Calculated properties

According to PBE0-D3(BJ)//ωB97X-D3(BJ), the gas-phase dissociative ionization e⁻ + MnCp(CO)2(PH3) → MnCp(CO)(PH3) + CO⁺ + 2 e⁻ (remark: not checked against measurements; the double hybrid and the other functionals disagree; a ground state's spin is unsure) has a thermodynamic threshold (T = 0 K) of 15.91 eV.
At the CCSD(T)//ωB97X-D3(BJ) level, the gas-phase dissociative electron attachment e⁻ + HNsBu2 → CH3CH2CHNHCH(CH3)CH2CH3 + CH3⁻ (parent molecule: di-sec-butylamine) (remark: not checked against measurements) shows a thermodynamic threshold (T = 0 K) of 3.39 eV.
According to PBE0-D3(BJ)//ωB97X-D3(BJ), the gas-phase dissociative ionization e⁻ + Co(CO)(NO)(PMe3) → Co(CO)(NO)⁺ + PMe3 + 2 e⁻ (remark: not checked against measurements) has a thermodynamic threshold (T = 0 K) of 9.12 eV.
According to CCSD(T)//ωB97X-D3(BJ), the gas-phase dissociative ionization e⁻ + Zr(NMe2)2 → Zr(NMe2) + NMe2⁺ (rearranged) + 2 e⁻ (remark: not checked against measurements; a ground state's spin is unsure) has a thermodynamic threshold (T = 0 K) of 9.57 eV.
At the PBE0-D3(BJ)//ωB97X-D3(BJ) level, the gas-phase ion-pair formation e⁻ + TeMePh → TePh⁻ + CH3⁺ + e⁻ (remark: not checked against measurements) shows a thermodynamic threshold (T = 0 K) of 10.10 eV.
At the PBE0-D3(BJ)//ωB97X-D3(BJ) level, the gas-phase dissociative electron attachment e⁻ + MgCpPh → MgCp⁻ + Ph (remark: not checked against measurements) shows a thermodynamic threshold (T = 0 K) of 2.08 eV.
At the CCSD(T)//ωB97X-D3(BJ) level, the gas-phase dissociative ionization e⁻ + ZrCl(NMe2) → ZrCl + NMe2⁺ (rearranged) + 2 e⁻ (remark: not checked against measurements; a ground state's spin is unsure) shows a thermodynamic threshold (T = 0 K) of 9.96 eV.
At the B2GP-PLYP-D3(BJ)//ωB97X-D3(BJ) level, the gas-phase ion-pair formation e⁻ + BMe2(CH2SiMe3) → BMe2⁺ + CH2SiMe3⁻ + e⁻ (remark: not checked against measurements) shows a thermodynamic threshold (T = 0 K) of 9.64 eV.
According to CCSD(T)//ωB97X-D3(BJ), the gas-phase dissociative electron attachment e⁻ + AlCl2(StBu) → AlCl(StBu)⁻ + Cl (remark: not checked against measurements) has a thermodynamic threshold (T = 0 K) of 2.91 eV.
According to PBE0-D3(BJ)//ωB97X-D3(BJ), the gas-phase electron-impact dissociative ionization Sc(OAc)3 + e⁻ → OAc⁺ (rearranged) + Sc(OAc)2 + 2e⁻ (remark: not checked against measurements) has a thermodynamic threshold (T = 0 K) of 13.39 eV.
At the ωB97M-V//ωB97X-D3(BJ) level, the gas-phase dissociative ionization e⁻ + CrO2(OiPr)2 → CrO2(OiPr) + OiPr⁺ (rearranged) + 2 e⁻ (remark: not checked against measurements; the double hybrid and the other functionals disagree) shows a thermodynamic threshold (T = 0 K) of 8.47 eV.
At the CCSD(T)//ωB97X-D3(BJ) level, the gas-phase electron-impact process AlF3·py + e⁻ → AlF3⁺ + py + 2 e⁻ (py: pyridine) (remark: not checked against measurements) shows a thermodynamic threshold (T = 0 K) of 16.41 eV.
According to ωB97M-V//ωB97X-D3(BJ), the gas-phase dissociative ionization e⁻ + TaCl4(hfac) → TaCl4⁺ + hfac + 2 e⁻ (hfac: hexafluoroacetylacetonato) (remark: not checked against measurements) has a thermodynamic threshold (T = 0 K) of 11.38 eV.
At the PBE0-D3(BJ)//ωB97X-D3(BJ) level, the gas-phase reaction Sc(iPr)Cl2 + e⁻ → ScCl2⁺ + iPr• + 2 e⁻ (remark: not checked against measurements) shows a thermodynamic threshold (T = 0 K) of 9.71 eV.
According to CCSD(T)//ωB97X-D3(BJ), the gas-phase ion-pair formation e⁻ + AsMe2(tBu) → AsMe(tBu)⁺ + CH3⁻ + e⁻ (remark: not checked against measurements) has a thermodynamic threshold (T = 0 K) of 10.10 eV.
At the B2GP-PLYP-D3(BJ)//ωB97X-D3(BJ) level, the gas-phase dissociative ionization e⁻ + Ni(OH)(iPr-amd) → Ni(OH) + iPr-amd⁺ (rearranged) + 2 e⁻ (iPr-amd: N,N'-diisopropylacetamidinato) (remark: not checked against measurements; spin-contaminated; an electronic state is unsure) shows a thermodynamic threshold (T = 0 K) of 9.69 eV.
At the PBE0-D3(BJ)//ωB97X-D3(BJ) level, the gas-phase dissociative ionization e⁻ + BCpMe2 → BMe2⁺ + Cp + 2 e⁻ (remark: not checked against measurements) shows a thermodynamic threshold (T = 0 K) of 9.61 eV.
According to B2GP-PLYP-D3(BJ)//ωB97X-D3(BJ), the gas-phase dissociative ionization e⁻ + LaCl2(OSiMe3) → LaCl2⁺ + OSiMe3 + 2 e⁻ (remark: not checked against measurements) has a thermodynamic threshold (T = 0 K) of 11.74 eV.
According to CCSD(T)//ωB97X-D3(BJ), the gas-phase dissociative electron attachment e⁻ + SnMe2(tBu) → SnMe2 + tBu⁻ (remark: not checked against measurements) has a thermodynamic threshold (T = 0 K) of 1.38 eV.
At the B2GP-PLYP-D3(BJ)//ωB97X-D3(BJ) level, the gas-phase dissociative ionization e⁻ + CoCp(vtms) → CoCp⁺ + SiMe3(vinyl) + 2 e⁻ (vtms: vinyltrimethylsilane) (remark: not checked against measurements; spin-contaminated) shows a thermodynamic threshold (T = 0 K) of 8.56 eV.
At the B2GP-PLYP-D3(BJ)//ωB97X-D3(BJ) level, the gas-phase dissociative ionization e⁻ + Co(NH2)(cod) → Co(NH2)⁺ + cod + 2 e⁻ (cod: 1,5-cyclooctadiene) (remark: not checked against measurements; spin-contaminated) shows a thermodynamic threshold (T = 0 K) of 9.05 eV.
At the PBE0-D3(BJ)//ωB97X-D3(BJ) level, the gas-phase ion-pair formation e⁻ + FeCpEt(CO)2 → FeCpEt(CO)⁻ (rearranged) + CO⁺ + e⁻ (remark: not checked against measurements; the double hybrid and the other functionals disagree) shows a thermodynamic threshold (T = 0 K) of 14.34 eV.
According to r2SCAN-D4//ωB97X-D3(BJ), e + TaF4(NiPr2) → TaF3(NiPr2)⁻ + F (gas-phase dissociative attachment, rearranged anion) (remark: not checked against measurements) has a thermodynamic threshold (T = 0 K) of 5.27 eV.
According to r2SCAN-D4//ωB97X-D3(BJ), the polar dissociation of an isolated Cr(C2H4)(CO)4 molecule to Cr(C2H4)(CO)3⁻ and CO⁺ by electron impact (remark: not checked against measurements; the double hybrid and the other functionals disagree) has a thermodynamic threshold (T = 0 K) of 13.79 eV.